{"formula": "ruthenium", "case": "vacancy-mediated Pd diffusion on the Ru sublattice, path: the lowest for long-range travel", "xc": "RPBE", "diffusion barrier [eV]": 2.24}
{"formula": "Al adatom on the Al-terminated (111̄) surface of C2/m CuAl", "case": "most favorable surface distortion found within the unreconstructed surface's cell, bulk β = 125°", "xc": "RPBE", "remark": "the same calculation in r2SCAN missed its lab check on pure metals' adatoms; a lower path may exist; another, rearranged cut of this plane is lower; this form of the face wouldn't be stable in equilibrium", "activation energy for migration across [11̄0] [eV]": 0.81}
{"formula": "aluminum vacancy on the aluminum/zirconium-terminated (101̄1) face of Zr₄Al₃ in the P6/mmm structure", "case": "topmost atoms moved to the most favorable positions found, as-cut periodicity retained", "xc": "DFT-PBEsol", "remark": "the same calculation in r2SCAN missed its lab check on pure metals' adatoms", "migration barrier parallel to [010] [eV]": 2.60, "sum of formation and migration energies for diffusion along [010], stoichiometric composition at 300 °C [eV]": 3.63}
{"formula": "IrAl", "sg": "Pm3̄m, no. 221", "case": "Ir-site vacancy (VIr)", "xc": "DFT-r2SCAN", "remark": "this method missed its lab check on diffusion in compounds", "diffusion barrier [eV]": 4.75}
{"formula": "Ti adatom on Al-terminated Cmmm Al2Ti(110)", "case": "unreconstructed face with the lowest-energy terminating layer, indexed with a < b", "xc": "DFT-PBEsol", "remark": "the same calculation in r2SCAN missed its lab check on pure metals' adatoms; its lowest form is Ti on Al's site plus Al adatom; a lower path may exist; may not be converged with the cell's size; uses lower magnetic states in which it wasn't relaxed; this ideal face wouldn't be stable in equilibrium", "activation energy for migration across [001] [eV]": 1.79, "E_f + Em, diffusion ⊥ [001], stoichiometric, 300 °C [eV]": 2.55, "ETS − E(unreconstructed defect) for migration across [001] [eV]": 1.55}
{"formula": "molybdenum", "case": "vacancy-mediated Cr diffusion on the Mo sublattice, path: the lowest for long-range travel", "xc": "DFT-PBEsol", "diffusion barrier [eV]": 1.23}
{"formula": "diffusion of the Al vacancy in bulk NiAl", "xc": "RPBE", "remark": "the same calculation in r2SCAN missed its lab check", "migration barrier Em [eV]": 1.65}
{"formula": "hexagonal La2O3", "sg": "P-3m1", "case": "F migration by the interstitial mechanism, path: the lowest for long-range travel within one plane, charge -1", "xc": "DFT-r2SCAN", "remark": "not checked against measurements", "diffusion barrier [eV]": 1.25, "activation volume for migration (positive when the barrier increases with pressure) [Å^3]": 21.6, "∂Em/∂ε_biax in the (001) plane, tensile strain positive [meV/%]": 96, "lowest (signed) strain coefficient of the migration energy among orientations, under uniaxial tension along [100] [meV/%]": 0, "max. dE_m/dε over orientations (uniaxial stress ∥ [100], tensile ε > 0) [meV/%]": 54}